Simulation summary

Formula & Symmetry & Method & Result \\
\hline
NiAl2O4 & Imma & r²SCAN+U & band-gap shift per unit pressure -3.2 meV/GPa; calculated band gap volume deformation potential 0.67 eV; calculated a$_{V}$ (lowest direct gap) 0.71 eV; d(log moment)/d(log volume) 0.06; inverse volume compressibility 207 GPa \\
monoclinic RuBiTe & P2$_{1}$/c & r²SCAN & ⟨q$_{Bader}$⟩(Bi) 0.32 e; ⟨q$_{Bader}$⟩(Ru) -0.24 e; ⟨q$_{Bader}$⟩(Te) -0.08 e \\
LuFe2Si2 & I4/mmm & r²SCAN & bare plasma frequency ω$_{pl}$ 4.18 eV; Fermi-surface rms average of v$_{F}$ 5.83 ×10⁵ m/s; λ × ρ$_{0}$ 18.7 ×10⁻¹⁶ Ω m²; plasma frequency along the direction where it is lowest 3.62 eV; maximum plasma frequency 5.12 eV; figure of merit ρλ along the optimal transport axis 14.1 ×10⁻¹⁶ Ω m² \\
Cu5Au2Zn5 & C2/m & r²SCAN & Im ε$_{inter}$ at ħω = 3 eV 10; Im ε$_{inter}$ at ħω = 5 eV 5.0 \\
monoclinic Br5 Ce4 Mn1 & C2/m, monoclinic & r²SCAN+rVV10 & conduction-band effective mass 6.20 m₀ \\
B19 CdAu & - & r²SCAN & incompressibility 104 GPa \\
monoclinic Fe$_{2}$Na$_{3}$Cl$_{8}$ & C2/m & r²SCAN+U+rVV10 & Fe 3d partial density of states at the Fermi level per eV per Fe atom 3.03; Cl 3p partial density of states at the Fermi level per eV per Cl atom 0.19 \\
orthorhombic potassium perbromate (KBrO$_{4}$) & Pnma & r²SCAN & electron DOS effective mass 0.81 m₀; effective density of states in the conduction band at 300 K 1.8e+19 cm⁻³; energy offset of the second conduction band from the first 0.47 eV; hole effective mass m$_{h}$* 10 m₀; hole density-of-states effective mass 15 m₀; effective density of states at the valence band edge at 300 K 1.4e+21 cm⁻³ \\